Computed values

Compound & Space group & Method & DD-r2SCANH minimum direct gap minus fundamental gap [eV] \\
\hline
monoclinic TlIn2(BO3)3 & C2/c, monoclinic & DD-r2SCANH with spin-orbit coupling & 0.28 \\
tetragonal MgIn2SnN4 & I-4, tetragonal & DD-r2SCANH with spin-orbit coupling & 0.00 \\
delafossite CuAlO2 & R-3m, rhombohedral & DD-r2SCANH with spin-orbit coupling & 0.49 \\
AlGeTe & P-3m1 & DD-r2SCANH with spin-orbit coupling & 0.21 \\
tetragonal LiIn5Se8 & P-42m, tetragonal & DD-r2SCANH with spin-orbit coupling & 0.00 \\
TaCu3Po4 & P-43m & DD-r2SCANH with spin-orbit coupling & 0.59 \\
orthorhombic InCrNbO7 & Pca21, orthorhombic & DD-r2SCANH with spin-orbit coupling & 0.00 \\
Ba4Ca8H21F3 & P-62m & DD-r2SCANH with spin-orbit coupling & 0.15 \\
orthorhombic K2Cu2HfTe4 & C222, orthorhombic & DD-r2SCANH with spin-orbit coupling & 0.21 \\
NaTi2(AsO4)3 & R-3c & DD-r2SCANH with spin-orbit coupling & 0.00 \\
trigonal Zn2GaSbN4 & P-3m1, trigonal & DD-r2SCANH with spin-orbit coupling & 0.07 \\
tetragonal YBi2O4I & P4/mmm, tetragonal & DD-r2SCANH with spin-orbit coupling & 0.27 \\